r²SCAN gives In2AuSb3 (space group P-3m1) (same cell size and shape as In2GaSb3) a calculated energy gap of 0.0 eV.
PET-OMat-S (machine-learned potential) predicts that NbWCN (space group Pmm2) has an average volume per atom of 11 Å³ per atom.